Computed values

1. tetragonal CdNa$_2$SiO$_4$ [I$\bar{4}$, tetragonal]: r2SCAN volume 13.7 Å³/atom
2. orthorhombic Au$_6$AgSb [Fmmm, orthorhombic]: r2SCAN mean Bader charge (Ag) 0.25 e, mean Bader charge (Au) -0.14 e, mean Bader charge (Sb) 0.58 e
3. monoclinic Cu$_2$Pd$_2$Mg [C2/m, monoclinic]: r2SCAN nearest neighbours (Cu–Cu) 2.51 Å, nearest neighbours (Pd–Cu) 2.62 Å, nearest neighbours (Mg–Pd) 2.65 Å
4. orthorhombic Sn$_4$Y$_3$Ca$_3$ [Amm2, orthorhombic]: r2SCAN elastic constant (C11) 77.8 GPa, elastic constant (C12) 36.7 GPa, elastic constant (C13) 30.3 GPa, elastic constant (C22) 112 GPa, elastic constant (C23) 20.0 GPa, elastic constant (C33) 107 GPa
5. monoclinic ordered RbBa$_{0.5}$Sr$_{0.5}$Br$_3$ [P2$_1$/c, monoclinic]: r2SCAN+rVV10 volume 39.3 Å³/atom
6. hexagonal RuV$_2$N [P6$_3$/mmc, hexagonal]: r2SCAN mean Bader basin volume (V) 8.7 Å³, mean Bader basin volume (Ru) 17.8 Å³, mean Bader basin volume (N) 9.2 Å³
7. Ru2Si [Pnma]: HSE06 theoretical band gap 0.00 eV
8. orthorhombic HfK$_2$TeSe$_2$ [Cmcm, orthorhombic]: HSE06 theoretical least direct gap 1.74 eV, theoretical band gap with spin-orbit coupling 1.69 eV, theoretical least direct gap with spin-orbit coupling 1.69 eV
9. orthorhombic WTaO$_4$ [Cmmm, orthorhombic]: r2SCAN+U mean electron mass 0.84 m_e
10. trigonal ZrPdF$_6$ [P$\bar{3}$1c, trigonal]: r2SCAN theoretical least direct gap 2.55 eV
11. cubic Rh$_7$Sc$_4$P$_6$ [Im$\bar{3}$m, cubic]: r2SCAN mean Bader charge (Sc) 1.67 e, mean Bader charge (Rh) -0.45 e, mean Bader charge (P) -0.59 e
12. LiCoGaF6 [P42nm]: r2SCAN+U theoretical least direct gap 4.12 eV
13. Ta6CoRh5 [Immm]: r2SCAN density 14.9 g/cm³
14. rhombohedral CrInF$_6$ [R$\bar{3}$, rhombohedral]: r2SCAN+U energy of formation -2.94 eV/atom
15. hexagonal Zr$_5$Sb$_3$ [P6$_3$/mcm, hexagonal]: r2SCAN energy of formation -0.77 eV/atom
16. monoclinic Au$_2$MgGe [P2$_1$/m, monoclinic]: r2SCAN mean Bader basin volume (Mg) 6.1 Å³, mean Bader basin volume (Au) 25.0 Å³, mean Bader basin volume (Ge) 17.1 Å³
17. Ba2CuAl [Amm2]: r2SCAN volume 34.4 Å³/atom
18. monoclinic CuNiSb$_4$ [P2$_1$/c, monoclinic]: r2SCAN states at the Fermi level 0.47 per eV per atom
19. La3Co7B2 [C2/m]: r2SCAN volume 14.2 Å³/atom
20. tetragonal CoAsO$_4$ [I4$_1$md, tetragonal]: r2SCAN+U hole mass (in the ab plane) 3.4 m_e, hole mass (along c) 5.2 m_e
21. monoclinic NaClF$_6$ [C2/m, monoclinic]: r2SCAN+rVV10 theoretical least direct gap 3.25 eV
22. C12H12AgN3O3S [P-1]: r2SCAN+rVV10 shear modulus 5.5 GPa, Young's modulus 14.7 GPa, Poisson ratio 0.33, density 1.98 g/cm³, hydrostatic bulk modulus 13.1 GPa, universal anisotropy index 2.3
23. Cu5RhBr12 [C2/m]: r2SCAN+U+rVV10 mean Bader charge (Cu) 0.77 e, mean Bader charge (Rh) 0.72 e, mean Bader charge (Br) -0.38 e
24. La4Ru2Pt [Cc]: r2SCAN plasma frequency 1.49 eV, rms Fermi velocity 1.97 ×10⁵ m/s, resistivity times mean free path 47.1 ×10⁻¹⁶ Ω m², lowest plasma frequency 1.39 eV, highest plasma frequency 1.61 eV, resistivity times mean free path along best axis 40.9 ×10⁻¹⁶ Ω m²